According to RPBE//rev-vdW-DF2, the reaction SiH2Br* → SiHBr* + H* on Sc/Si-terminated ScSi(010) (axes c < a < b) (remark: a bond is so stretched that an adsorbate may be little more than its pieces; the saddle has no imaginary mode on a rigid slab) has an activation barrier from the adsorbed reactant of 0.61 eV. At the RPBE//rev-vdW-DF2 level, SiH₃CH₃(ads) → SiH₂CH₃(ads) + H(ads) on Si-terminated tetragonal WSi₂(112), CH₃-precovered at 4.8 nm⁻² (surface cell area 1.24 nm²) (remark: the surface itself rearranges; the layer rearranges into a higher form than its reference, and a lower one may exist; the barrier may be too low, as DFT didn't follow the whole path; DFT didn't follow the whole path; the reactant is unbound in this method, so this means little) shows an activation barrier from the adsorbed reactant of 1.76 eV. According to rev-vdW-DF2, CH₃CH* → CH₃C* + H* on Al/Ru-terminated RuAl(110) (remark: this method missed its lab check; the saddle is mainly another motion than the bond's breaking) has an activation barrier from the adsorbed reactant of 0.16 eV. According to rev-vdW-DF2, the reaction Al(C2H5)3* → Al(C2H5)2* + C2H5* on Al/Rh-terminated RhAl(110) precovered with 9.9 F per nm² (1.01 nm² cell) (remark: this method missed its lab check on clean surfaces' barriers; the surface itself rearranges; the layer rearranges into a lower form than its reference; it may split as it lands; the layer has a lower arrangement that the search missed; counts from the reactant's rearranged layer; the top may be too high, as its layer is in a higher form than the reactant's; the search may have missed a lower arrangement of the layer; may include a further rebuilding of the surface) has an activation barrier from the adsorbed reactant of 0.09 eV. At the RPBE//rev-vdW-DF2 level, the reaction Rh(hfac)(CO)2* → Rh(CO)2* + hfac* on Rh(111) precovered with 7.6 O per nm² (1.57 nm² cell, hfac: hexafluoroacetylacetonate) (remark: the layer rearranges into a higher form than its reference, and a lower one may exist; the layer has a lower arrangement that the search missed; the barrier may be too high, as the path starts above the reactants' lowest state; the search may have missed a lower arrangement of the layer; the reactant is unbound in this method, so this means little) shows an activation barrier from the adsorbed reactant of 3.03 eV. According to rev-vdW-DF2, the decomposition of MoF₃* into MoF₂* and F* over the Mo/Si-terminated (110) facet of MoSi₂ in its tetragonal phase (remark: this method missed its lab check) has an activation barrier from the adsorbed reactant of 0.72 eV. According to RPBE//rev-vdW-DF2, SiHCl₃(ads) → SiHCl₂(ads) + Cl(ads) on iPr-amd-precovered (1.3 nm⁻²) Ni/Si-terminated NiSi(111) (1.54 nm² cell, iPr-amd: N,N'-diisopropylacetamidinate) (remark: a lower path, on which other bonds change too, may exist; the reactant is unbound in this method, so this means little) has an activation barrier from the adsorbed reactant of 1.74 eV. At the optB88-vdW//rev-vdW-DF2 level, the reaction TiCpCl3* → Ti(cyclo[CCHCHCHCH])Cl3* + H* on Al-terminated Al3Ti(110) precovered with 7.1 CH3 per nm² (1.4 nm² cell) (remark: the same calculation in rev-vdW-DF2 missed its lab check on clean surfaces' barriers; an adsorbed state may be short-lived; the layer has a lower arrangement that the search missed; the search may have missed a lower arrangement of the layer; the layer is metastable) shows an activation barrier from the adsorbed reactant of 2.31 eV. According to optB88-vdW//rev-vdW-DF2, cyclo[CH(SiCl)CHCHCHCH]* → cyclo[CH(Si)CHCHCHCH]* + Cl* on Si/Ti-terminated Ti₅Si₃(0001) (remark: the same calculation in rev-vdW-DF2 missed its lab check; the program warned about an electronic state) has an activation barrier from the adsorbed reactant of 0.01 eV. At the rev-vdW-DF2 level, the reaction Cu(CH3C(O)CHC(CH2)O)(P(CH3)3)* → Cu(P(CH3)3)* + CH3C(O)CHC(CH2)O* on Al/Cu-terminated η2-CuAl(001) (axes b < c < a) (remark: this method missed its lab check; a bond is so stretched that an adsorbate may be little more than its pieces) shows an activation barrier from the adsorbed reactant of 0.14 eV. According to r2SCAN+rVV10//rev-vdW-DF2, the reaction Al(CH3)I* → Al(CH3)* + I* on Al/Cu-terminated θ-CuAl2(101) (remark: the same calculation in rev-vdW-DF2 missed its lab check) has an activation barrier from the adsorbed reactant of 0.11 eV. According to r2SCAN+rVV10//rev-vdW-DF2, the reaction SiH3N(CH3)2* → N(CH3)2* + SiH3* on Co/Si-terminated CoSi(100) precovered with 1.9 (EtCp) per nm² (surface cell area 1.56 nm²) (remark: the same calculation in rev-vdW-DF2 missed its lab check on clean surfaces' barriers; an adsorbed state may be short-lived; it may split as it lands; the energy of spin polarization is rev-vdW-DF2's; only an estimate, as no saddle converged; the slab's lower magnetic state isn't used) has an activation barrier from the adsorbed reactant of 1.00 eV. At the rev-vdW-DF2 level, the reaction Hf(N(CH3)2)4(NH3)* → Hf(N(CH3)2)4(NH2)* + H* on Hf/N-terminated HfN(100) (remark: this method missed its lab check; further bonds break past the saddle) shows an activation barrier from the adsorbed reactant of 1.54 eV. At the r2SCAN+rVV10//rev-vdW-DF2 level, the reaction Ti(cyclo[CCHCHCHCH])* → Ti* + cyclo[CCHCHCHCH]* on Si/Ti-terminated C54-TiSi2(131) (axes a < b < c) (remark: the same calculation in rev-vdW-DF2 missed its lab check; DFT didn't follow the whole path) shows an activation barrier from the adsorbed reactant of 1.84 eV. At the RPBE//rev-vdW-DF2 level, CHCCHCHO* → CHCHCCH* + O* on Pt(111) shows an activation barrier from the adsorbed reactant of 1.68 eV. According to r2SCAN+rVV10//rev-vdW-DF2, the cleavage reaction N₂H₄(a) → 2 NH₂(a) on the PF₃-covered Ir(111) facet (2.9 PF₃ per square nanometre) (surface cell area 1.03 nm²) (remark: the same calculation in rev-vdW-DF2 missed its lab check on clean surfaces' barriers; the barrier may be too low, as DFT didn't follow the whole path) has an activation barrier from the adsorbed reactant of 0.38 eV, a reverse activation barrier from the separately adsorbed products of 1.50 eV and an energy of the transition state less that on the clean surface, both relative to the gas of 0.06 eV.